Computed values

tetragonal Pt2Ge [P4/nmm] by r2SCAN meta-GGA → electric field gradient V_zz at Ge -9.53 ×10²¹ V/m², η of the EFG at Ge 0.00, modulus of the germanium nuclear quadrupole coupling e²Qq/h 45.2 MHz, highest ν_NQR(Ge) 7.53 MHz
triclinic BaAg2AlF8 [P-1] by r2SCAN meta-GGA → electric field gradient V_zz at Al 0.36 ×10²¹ V/m², η of the EFG at Al 0.99, modulus of the aluminum nuclear quadrupole coupling e²Qq/h 1.28 MHz, highest ν_NQR(Al) 0.340 MHz
tetragonal Sr2Pd3AuAl4 [P-4m2] by r2SCAN meta-GGA → ε_2^inter(0.5 eV) 110, ε_2^inter(0.75 eV) 59, ε_2^inter(1 eV) 34, ε_2^inter(1.25 eV) 24, ε_2^inter(1.5 eV) 18, ε_2^inter(2 eV) 11
LiPb2Br6 [Pnnm] by r2SCAN+rVV10 → wavelength of the reflectance dip 550 nm, reflectivity at the dip wavelength 12 %
monoclinic Bi2O2Se [C2/c] by HSE06 hybrid DFT → calculated smallest direct gap 1.91 eV, calculated band gap with SOC 1.42 eV, calculated E_g^dir (with SOC) 1.71 eV
tetragonal Y2Ni4RuGa3 [P-4m2] by r2SCAN meta-GGA → volume 15.8 Å³ per atom
monoclinic Ba5Si4 [C2/m] by r2SCAN meta-GGA (remark: metallic, and in good metals electrons carry most of the heat) → K/μ 1.66, longitudinal speed of sound 3.48 km s⁻¹, S-wave velocity V_S 2.01 km s⁻¹, average sound speed v_avg 2.23 km s⁻¹, Θ_D 206 K, amorphous limit of the lattice thermal conductivity 0.40 W/(m K)
rhombohedral Mg4Mn9O13 [R3m] by HSE06 hybrid DFT → calculated band-gap energy 3.23 eV
orthorhombic Bi24O33(AsO4)2 [P222] by r2SCAN meta-GGA → formation energy per atom -1.33 eV/atom
hexagonal ScMgGa [P63/mmc] by r2SCAN meta-GGA → number of 3d electrons per scandium atom in filled states 1.9, barycentre of the filled part of the Sc 3d band referenced to the Fermi energy -1.25 eV, number of 4s electrons per gallium atom in filled states 1.4, barycentre of the filled part of the Ga 4s band referenced to the Fermi energy -6.33 eV, number of 4p electrons per gallium atom in filled states 3.3, barycentre of the filled part of the Ga 4p band referenced to the Fermi energy -1.91 eV
triclinic C8H12Cl6N6O2Sn [P-1] by r2SCAN+rVV10 → hole effective mass along [110] 2.9 m_e, hole mass m_h at 15 degrees from [1−11] 11 m_e
Cu3MgScSe4 [P-43m] by r2SCAN shifted to the HSE06 gap → refractive index n (λ → ∞) 2.50, high-frequency dielectric constant 6.27, index of refraction at 589 nm 2.73, direct optical absorption onset E_onset at 1 μm⁻¹ 2.44 eV, calculated onset–gap separation (E_onset − E_gap) 0.02 eV, direct optical absorption onset E_onset at 10 μm⁻¹ 3.46 eV